OH-terminated amorphous SiO2 (4.1 OH nm⁻²), MoCl5 adsorbed on a full inhibitor layer of trimethoxy(propyl)silane (bound by Si(nPr)(OMe)3 + H* → SiC5H13O2* + CH4O; 2.8 per nm²), less one molecule per cell,, 1.45 nm² cell
functional: optB88-vdW//r2SCAN+rVV10
remark: not checked against measurements; one patch of a glass that a learned potential made; the slab has a lower form
adsorption energy for molecular (undissociated) adsorption, negative if favourable: -1.34 eV

clean Cu(111) surface, dichlorobis(cyclopentadienyl)hafnium adsorbed on a full inhibitor layer of acetic acid (bound by AcOH → C2H3O2* + ½ H2; 6.7 per nm²), less one molecule per cell,, 1.48 nm² cell
functional: rev-vdW-DF2//r2SCAN+rVV10
remark: not checked against measurements; the inhibitors move aside, over an unknown barrier
adsorption energy for molecular (undissociated) adsorption, negative if favourable: -0.46 eV

amorphous Si3N4 with 4.3 NH2 and 4.3 NH per nm², Hf(NO3)4 adsorbed on a full inhibitor layer of acetylacetone (enol) (bound by Hacac + NH2* → C5H7O2* + NH3; 3.4 per nm²), 1.16 nm² cell
functional: ωB97M-V//r2SCAN+rVV10
remark: not checked against measurements; one patch of a glass that a learned potential made; the slab has a lower form
adsorption energy for molecular (undissociated) adsorption, negative if favourable: -1.61 eV

bare W(110), bis(ethylbenzene)molybdenum adsorbed on a full inhibitor layer of trimethoxy(propyl)silane (bound by Si(nPr)(OMe)3 → SiC5H13O2* + CH2O* + ½ H2; 2.0 per nm²), less one molecule per cell,, 1.48 nm² cell
functional: optB88-vdW//r2SCAN+rVV10
remark: not checked against measurements; the reference layer relaxed to a lower form
adsorption energy for molecular (undissociated) adsorption, negative if favourable: -1.08 eV

OH-terminated amorphous HfO2 (6.7 OH nm⁻²), bis(ethylcyclopentadienyl)ruthenium adsorbed on a full inhibitor layer of acetylacetone (enol) (bound by Hacac + OH* → C5H7O2* + H2O; 3.3 per nm²), 1.19 nm² cell
functional: rev-vdW-DF2//r2SCAN+rVV10
remark: not checked against measurements; crowded by its periodic images; one patch of a glass that a learned potential made
adsorption energy for molecular (undissociated) adsorption, negative if favourable: -0.73 eV

clean Ru(0001) surface, dichlorobis(cyclopentadienyl)hafnium adsorbed, 1.01 nm² cell
functional: rev-vdW-DF2//r2SCAN+rVV10
remark: this method missed its lab check on desorption
adsorption energy for molecular (undissociated) adsorption, negative if favourable: -1.67 eV

TiN(111), with a full layer of O in the places of the next N, and H on one O in three, tricarbonyl(trimethylenemethane)ruthenium adsorbed on a full inhibitor layer of trimethoxy(propyl)silane (bound by Si(nPr)(OMe)3 + H* → SiC5H13O2* + CH4O; 1.8 per nm²), 1.62 nm² cell
functional: rev-vdW-DF2//r2SCAN+rVV10
remark: not checked against measurements
adsorption energy for molecular (undissociated) adsorption, negative if favourable: -0.50 eV

OH-terminated amorphous Al2O3 (7.2 OH nm⁻²), Mo(CO)6 adsorbed on a full inhibitor layer of benzenethiol (bound by PhSH + OH* → C6H5S* + H2O; 2.7 per nm²), less one molecule per cell,, 1.11 nm² cell
functional: optB88-vdW//r2SCAN+rVV10
remark: not checked against measurements; a better pose may have been missed; one patch of a glass that a learned potential made; the slab has a lower form
adsorption energy for molecular (undissociated) adsorption, negative if favourable: -0.82 eV